{"formula": "Si DB with three Si nearest neighbours near the interface of Si(001)/SiO2/HfO2", "case": "0.6 Å into the Si from interface 4, the lower (001) face of Si against SiO2, total charge 0, reaction: Si• + NH3 → Si-NH2 + H", "xc": "HSE06", "remark": "one path at one site in one model; the bonds that change differ from those named; the released atom ends up bonded, not free; not checked against measurements", "E_IS relative to neutral DB + NH3(g) [eV]": 0.04, "E_TS relative to neutral DB + NH3(g) [eV]": 1.52}
{"formula": "Si dangling bond back-bonded to three C atoms near the interface of SiO2 on the polar (0001) and (000-1) faces of 4H-SiC", "case": "0.8 Å into the 4H-SiC from interface 1, the Si face, (0001), of 4H-SiC against SiO2, total charge 0, reaction: Si• + NH3 → Si-NH2 + H", "xc": "r²SCAN", "remark": "one path at one site in one model; an end point may not be fully relaxed; the path dips below its start; not checked against measurements", "E_IS relative to neutral DB + NH3(g) [eV]": 0.12}
{"formula": "•Si≡O_3 centre near the Si(001)/SiO2 interface (model 2)", "case": "2.6 Å into the amorphous SiO2 from interface 1, total charge 0, reaction: Si• + NH3 → Si-NH2 + H", "xc": "RPBE", "remark": "one path at one site in one model; the released atom ends up bonded, not free; an end point may not be fully relaxed; not checked against measurements", "E_IS relative to neutral DB + NH3(g) [eV]": 0.76}
{"formula": "an As dangling bond (backed by one As, one Ga and one In) near the interface of Al2O3 on As-terminated In0.5Ga0.5As(001)", "case": "1.4 Å into the In0.5Ga0.5As from interface 2, the lower As-terminated (001) face of In0.5Ga0.5As against Al2O3, total charge 0, reaction: As• + NH3 → As-NH2 + H", "xc": "HISS", "remark": "one path at one site in one model; the bonds that change differ from those named; the released atom ends up bonded, not free; not checked against measurements", "E_IS relative to neutral DB + NH3(g) [eV]": -0.89, "E_TS relative to neutral DB + NH3(g) [eV]": 0.11}
{"formula": "Si DB backed by three Si atoms near the Si(001)/Al2O3 interface", "case": "0.9 Å into the Si from interface 1, the upper (001) face of Si against Al2O3, total charge 0, reaction: Si• + NH3 → Si-NH2 + H", "xc": "LC-ωPBE", "remark": "one path at one site in one model; the bonds that change differ from those named; the released atom ends up bonded, not free; not checked against measurements", "E_IS relative to neutral DB + NH3(g) [eV]": 0.12, "E_TS relative to neutral DB + NH3(g) [eV]": 1.96}